crystal & case & theory & remark & Bader charge of the attacked Ge [e] & Bader charge of the leaving S [e] & Bader charge of the molecule's Br [e] & Bader charge of the transferred H [e] \\
\hline
amorphous phase of GeS$_{2}$ & reaction Ge-S + HBr → Ge-Br + H-S of one molecule with one Ge-S bond, after reaction at a typical 2.22 Å bond between the Ge under attack (4 S neighbors) and the leaving S (2 Ge neighbors, bond angle 106°) & r2SCAN+rVV10 & a learned potential made the glass & 1.41 & -0.32 & -0.41 & 0.01 \\